Formula & System & Theory & Remark & Bader charge on the reacting Ga atom in the transition state [e] & Bader charge on the reacting C atom in the transition state [e] & Bader charge on the reacting As atom in the transition state [e] & Bader charge on the reacting H atom in the transition state [e] \\
\hline
GaP(110), otherwise clean & reaction AsH2C(CH3)3(g) + CH3* → AsHC(CH3)3* + CH4(g) (exchange with a surface group; the molecule's H atom bonds to the surface group's C atom, and the rest of the molecule stays on the surface) at a surface Ga atom, a neighbouring P bears H, 1.25 nm² cell & r2SCAN+rVV10 & charges from the smooth valence density & 0.97 & -0.43 & 0.32 & 0.14 \\